First-principles data

| compound | symmetry | case | method | remark | mean transverse strain [%] |
|---|---|---|---|---|---|
| SnGe₃Si₂N₈ | Pm, monoclinic | uniaxial [100] strain of +1.5% | PBE | - | -0.323 |
| Fe₂O₃ (iron sesquioxide) | R-3c, rhombohedral | uniaxial [11-20] strain of +2% | PBE | - | -0.830 |
| Fe₂Mn | I4/mmm, tetragonal | uniaxial [110] strain of -4.5% | PBEsol | doubtful | 2.293 |
| TiVCN | P4/mmm, tetragonal | uniaxial [001] strain of +2% | PBEsol | - | -0.306 |
| MgCdSn₂O₆ | R3, rhombohedral | uniaxial [0001] strain of +1.5% | r2SCAN | - | -0.293 |
| Ge₃Si | P-3m1, trigonal | uniaxial [0001] strain of -0.8% | PBE | - | 0.116 |
| 2H-gallium(III) antimonide | - | uniaxial [11-20] strain of -0.5% | PBEsol | - | 0.123 |
| L10 NiCu | P4/mmm, tetragonal | uniaxial [110] strain of -1% | LDA | - | 0.428 |